{"formula": "amorphous In-Ga-Zn oxide (In:Ga:Zn = 4:1:1)", "case": "O atom (bonded to 2 In, 1 Ga and 1 Zn; 2.79 Å from the defect) at interstitial H (charge -1; as H on metal; nearest metals In at 1.8 Å, Zn at 2.0 Å, In at 2.6 Å, Ga at 3.0 Å and Ga at 3.2 Å)", "xc": "DFT (r2SCAN)", "remark": "such values missed their lab check; a learned potential made the glass; usually not the lowest form at this charge", "electric quadrupole coupling constant C_Q of the O-17 nucleus [MHz]": -1.72, "asymmetry parameter η of the electric field gradient tensor": 0.38}
{"formula": "amorphous indium gallium zinc oxide with an atomic ratio of In:Ga:Zn = 1:3:6", "case": "O atom (bonded to 4 Zn; 3.01 Å from the defect) at an O vacancy (charge +2; the missing O was bonded to 1 Ga and 2 Zn; nearest metals Zn at 2.3 Å, Zn at 2.4 Å, Ga at 2.5 Å, Zn at 2.9 Å and Ga at 3.0 Å)", "xc": "DFT (r2SCAN)", "remark": "such values missed their lab check; a learned potential made the glass", "electric quadrupole coupling constant C_Q of the O-17 nucleus [MHz]": 2.10, "asymmetry parameter η of the electric field gradient tensor": 0.59}
{"formula": "amorphous indium gallium zinc oxide with an atomic ratio of In:Ga:Zn = 3:2:1", "case": "O atom (bonded to 1 In and 2 Ga; 3.02 Å from the defect) at interstitial H (charge -1; as H on metal; nearest metals Ga at 1.5 Å, In at 2.3 Å, Ga at 3.4 Å, Ga at 3.7 Å and Zn at 3.8 Å)", "xc": "DFT (r2SCAN)", "remark": "such values missed their lab check; a learned potential made the glass; usually not the lowest form at this charge; includes a lasting rearrangement of the glass", "electric quadrupole coupling constant C_Q of the O-17 nucleus [MHz]": 3.74, "asymmetry parameter η of the electric field gradient tensor": 0.54}
{"formula": "amorphous indium gallium zinc oxide with an atomic ratio of In:Ga:Zn = 1:3:2", "case": "O atom (bonded to 2 Ga and 2 Zn; 3.48 Å from the defect) at interstitial H (charge -1; as a hydroxyl; nearest metals Zn at 2.4 Å, Ga at 2.4 Å, In at 2.7 Å, Zn at 2.8 Å and Zn at 2.8 Å)", "xc": "HSE06 on r2SCAN geometries", "remark": "such values missed their lab check; a learned potential made the glass; metals trap two of the electrons, and in HSE06 such forms are almost never as stable as charge +1", "electric quadrupole coupling constant C_Q of the O-17 nucleus [MHz]": 3.15}
{"formula": "underdense amorphous InGaZnO4 of density 4.75 g/cm³", "case": "O atom (bonded to 2 Ga and 1 Zn; 2.88 Å from the defect) at an O vacancy with one H 4.3 Å away (charge +1; as H on metal; the missing O was bonded to 2 In and 1 Ga; the metals nearest to the vacant site are Ga at 1.9 Å, In at 2.4 Å, In at 2.9 Å, Zn at 3.3 Å and Zn at 4.0 Å)", "xc": "LAK on r2SCAN geometries", "remark": "such values missed their lab check; a learned potential made the glass", "electric quadrupole coupling constant C_Q of the O-17 nucleus [MHz]": 4.33}
{"formula": "indium gallium oxide (amorphous, 1 In per 5 Ga)", "case": "O atom (bonded to 1 In and 2 Ga; 3.44 Å from the defect) at interstitial H (charge +1; as a hydroxyl; nearest metals Ga at 2.5 Å, Ga at 2.6 Å, In at 2.8 Å, Ga at 2.8 Å and In at 2.9 Å)", "xc": "DFT (r2SCAN)", "remark": "such values missed their lab check; a learned potential made the glass", "electric quadrupole coupling constant C_Q of the O-17 nucleus [MHz]": 4.60, "asymmetry parameter η of the electric field gradient tensor": 0.42}
{"formula": "amorphous In-Ga-Zn oxide (In:Ga:Zn = 5:1:6)", "case": "O atom (bonded to 2 In and 2 Zn at 1.96 to 2.35 Å), defect-free, quenched sample 5", "xc": "HSE06 on r2SCAN geometries", "remark": "such values missed their lab check; a learned potential made the glass", "electric quadrupole coupling constant C_Q of the O-17 nucleus [MHz]": 2.64}
{"formula": "amorphous In-Zn oxide (In:Zn = 1:2)", "case": "O atom (bonded to 2 In and 2 Zn; 2.48 Å from the defect) at an O vacancy holding two H (charge +2; as one H on metal and a hydroxyl; the missing O was bonded to 2 In and 2 Zn; nearest metals In at 2.1 Å, Zn at 2.1 Å, Zn at 2.4 Å, In at 2.8 Å and Zn at 3.0 Å)", "xc": "HSE06 on r2SCAN geometries", "remark": "such values missed their lab check; a learned potential made the glass", "electric quadrupole coupling constant C_Q of the O-17 nucleus [MHz]": 1.81}
{"formula": "gallium zinc oxide (amorphous, 1 Ga per 1 Zn)", "case": "O atom (bonded to 3 Ga; 2.68 Å from the defect) at an O vacancy holding two H (charge 0; as two H on metals; the missing O was bonded to 2 Ga and 1 Zn; nearest metals Ga at 1.7 Å, Ga at 2.9 Å, Ga at 3.1 Å, Zn at 3.6 Å and Ga at 3.7 Å)", "xc": "LAK on r2SCAN geometries", "remark": "such values missed their lab check; a learned potential made the glass; includes a lasting rearrangement of the glass", "electric quadrupole coupling constant C_Q of the O-17 nucleus [MHz]": 4.20}
{"formula": "gallium zinc oxide (amorphous, 1 Ga per 2 Zn)", "case": "O atom (bonded to 3 Zn; 3.14 Å from the defect) at an O vacancy holding two H (charge 0; as two H on metals; the missing O was bonded to 1 Ga and 3 Zn; nearest metals Zn at 2.0 Å, Ga at 2.2 Å, Zn at 2.3 Å, Zn at 2.3 Å and Ga at 3.3 Å)", "xc": "LAK on r2SCAN geometries", "remark": "such values missed their lab check; a learned potential made the glass", "electric quadrupole coupling constant C_Q of the O-17 nucleus [MHz]": 3.93}
{"formula": "amorphous In-Ga-Zn oxide (In:Ga:Zn = 1:4:1)", "case": "O atom (bonded to 3 Ga; 3.73 Å from the defect) at interstitial H (charge +1; as a hydroxyl; nearest metals Ga at 2.4 Å, Ga at 2.4 Å, Zn at 2.4 Å, Ga at 2.8 Å and Zn at 3.1 Å)", "xc": "HSE06 on r2SCAN geometries", "remark": "such values missed their lab check; a learned potential made the glass; the sign means little, as η is near 1", "electric quadrupole coupling constant C_Q of the O-17 nucleus [MHz]": 3.37}
{"formula": "indium gallium oxide (amorphous, 1 In per 1 Ga)", "case": "O atom (bonded to 3 In and 1 Ga; to 3 In without the defect; 2.34 Å from the defect) at an O vacancy holding one H (charge +1; as H on metal; the missing O was bonded to 2 In and 1 Ga; nearest metals Ga at 1.7 Å, In at 2.2 Å, In at 2.3 Å, In at 3.6 Å and In at 3.7 Å)", "xc": "DFT (r2SCAN)", "remark": "such values missed their lab check; a learned potential made the glass", "electric quadrupole coupling constant C_Q of the O-17 nucleus [MHz]": 2.64, "asymmetry parameter η of the electric field gradient tensor": 0.58}
{"formula": "amorphous Ga2O3", "case": "O atom (bonded to 4 Ga at 1.88 to 2.25 Å), defect-free, quenched sample 6", "xc": "DFT (r2SCAN)", "remark": "such values missed their lab check; a learned potential made the glass", "electric quadrupole coupling constant C_Q of the O-17 nucleus [MHz]": 3.46, "asymmetry parameter η of the electric field gradient tensor": 0.53}
{"formula": "indium gallium oxide (amorphous, 3 In per 1 Ga)", "case": "O atom (bonded to 3 In and 1 Ga; 3.01 Å from the defect) at an O vacancy (charge 0; the missing O was bonded to 2 In and 2 Ga; nearest metals Ga at 1.7 Å, In at 2.3 Å, Ga at 2.4 Å, In at 2.5 Å and Ga at 3.5 Å)", "xc": "DFT (r2SCAN)", "remark": "such values missed their lab check; a learned potential made the glass; the structure isn't a minimum in HSE06; it may ionize in a larger cell", "electric quadrupole coupling constant C_Q of the O-17 nucleus [MHz]": -3.84, "asymmetry parameter η of the electric field gradient tensor": 0.45}
{"formula": "indium zinc oxide (amorphous, 1 In per 5 Zn)", "case": "O atom (bonded to 4 Zn; 3.79 Å from the defect) at interstitial H (charge -1; as a hydroxyl; nearest metals Zn at 2.4 Å, Zn at 2.5 Å, Zn at 2.7 Å, Zn at 2.8 Å and In at 2.8 Å)", "xc": "DFT (r2SCAN)", "remark": "such values missed their lab check; a learned potential made the glass; it may ionize in a larger cell; metals trap two of the electrons, and in HSE06 such forms are almost never as stable as charge +1; includes a lasting rearrangement of the glass", "electric quadrupole coupling constant C_Q of the O-17 nucleus [MHz]": 1.35, "asymmetry parameter η of the electric field gradient tensor": 0.65}
{"formula": "indium zinc oxide (amorphous, 5 In per 1 Zn)", "case": "O atom (neighbours Zn at 2.00 Å (which has 4 O), In at 2.10 Å (6 O), In at 2.12 Å (5 O); 3.22 Å from the defect) at an O vacancy holding one H (charge +1; as H on metal; the missing O was bonded to 3 In and 1 Zn; nearest metals In at 2.1 Å, In at 2.2 Å, In at 2.6 Å, Zn at 3.3 Å and In at 3.4 Å)", "xc": "HSE06 on r2SCAN geometries", "remark": "such values missed their lab check; a learned potential made the glass", "electric quadrupole coupling constant C_Q of the O-17 nucleus [MHz]": 4.98, "asymmetry parameter η of the electric field gradient tensor": 0.55}
{"formula": "gallium zinc oxide (amorphous, 2 Ga per 1 Zn)", "case": "O atom (bonded to 3 Ga; 2.46 Å from the defect) at interstitial H (charge -1; as a hydroxyl; nearest metals Ga at 2.4 Å, Ga at 2.6 Å, Ga at 2.8 Å, Ga at 2.9 Å and Ga at 3.1 Å)", "xc": "LAK on r2SCAN geometries", "remark": "such values missed their lab check; a learned potential made the glass; metals trap two of the electrons", "electric quadrupole coupling constant C_Q of the O-17 nucleus [MHz]": 3.91}
{"formula": "indium gallium oxide (amorphous, 1 In per 2 Ga)", "case": "O atom (bonded to 4 Ga; 3.65 Å from the defect) at interstitial H (charge -1; as a hydroxyl; nearest metals Ga at 2.5 Å, Ga at 2.6 Å, In at 2.9 Å, In at 3.1 Å and Ga at 3.3 Å)", "xc": "HSE06 on r2SCAN geometries", "remark": "such values missed their lab check; a learned potential made the glass; it may ionize in a larger cell; metals trap two of the electrons, and in HSE06 such forms are almost never as stable as charge +1", "electric quadrupole coupling constant C_Q of the O-17 nucleus [MHz]": 3.24}
{"formula": "gallium zinc oxide (amorphous, 1 Ga per 5 Zn)", "case": "O atom (bonded to 1 Ga and 3 Zn at 1.84 to 2.32 Å), quenched structure 3, no defects", "xc": "HSE06 on r2SCAN geometries", "remark": "such values missed their lab check; a learned potential made the glass", "electric quadrupole coupling constant C_Q of the O-17 nucleus [MHz]": 4.40}
{"formula": "amorphous indium gallium zinc oxide with an atomic ratio of In:Ga:Zn = 2:1:3", "case": "O atom (bonded to 1 In and 2 Zn; 3.73 Å from the defect) at interstitial H (charge -1; as a hydroxyl; nearest metals Zn at 2.4 Å, Zn at 2.5 Å, Ga at 2.5 Å, In at 2.8 Å and Ga at 3.0 Å)", "xc": "HSE06 on r2SCAN geometries", "remark": "such values missed their lab check; a learned potential made the glass; metals trap two of the electrons, and in HSE06 such forms are almost never as stable as charge +1; includes a lasting rearrangement of the glass", "electric quadrupole coupling constant C_Q of the O-17 nucleus [MHz]": 5.52}
{"formula": "indium gallium oxide (amorphous, 2 In per 1 Ga)", "case": "O atom (bonded to 2 In and 1 Ga at 1.84 to 2.20 Å), quenched structure 6, no defects", "xc": "DFT (r2SCAN)", "remark": "such values missed their lab check; a learned potential made the glass", "electric quadrupole coupling constant C_Q of the O-17 nucleus [MHz]": 3.58, "asymmetry parameter η of the electric field gradient tensor": 0.86}
{"formula": "amorphous indium gallium zinc oxide with an atomic ratio of In:Ga:Zn = 3:1:1", "case": "O atom (bonded to 3 In at 2.01 to 2.19 Å), quenched structure 8, no defects", "xc": "DFT (r2SCAN)", "remark": "such values missed their lab check; a learned potential made the glass", "electric quadrupole coupling constant C_Q of the O-17 nucleus [MHz]": 6.24, "asymmetry parameter η of the electric field gradient tensor": 0.09}
{"formula": "amorphous indium gallium zinc oxide with an atomic ratio of In:Ga:Zn = 1:1:2", "case": "O atom (bonded to 2 In and 1 Ga; to 1 In, 1 Ga and 1 Zn without the defect; 3.98 Å from the defect) at an O vacancy (charge +2; the missing O was bonded to 2 In and 2 Zn; nearest metals Zn at 2.3 Å, In at 2.3 Å, In at 2.4 Å, Zn at 2.9 Å and Zn at 3.2 Å)", "xc": "HSE06 on r2SCAN geometries", "remark": "such values missed their lab check; a learned potential made the glass; includes a lasting rearrangement of the glass; the sign means little, as η is near 1", "electric quadrupole coupling constant C_Q of the O-17 nucleus [MHz]": -4.58}
{"formula": "amorphous indium gallium zinc oxide with an atomic ratio of In:Ga:Zn = 1:2:1", "case": "O atom (bonded to 1 In, 2 Ga and 1 Zn; 2.85 Å from the defect) at an O vacancy holding one H (charge +1; as H on metal; the missing O was bonded to 1 In, 1 Ga and 1 Zn; nearest metals Zn at 2.0 Å, Ga at 2.0 Å, In at 2.9 Å, Ga at 3.1 Å and Ga at 3.2 Å)", "xc": "DFT (r2SCAN)", "remark": "such values missed their lab check; a learned potential made the glass", "electric quadrupole coupling constant C_Q of the O-17 nucleus [MHz]": 2.51, "asymmetry parameter η of the electric field gradient tensor": 0.69}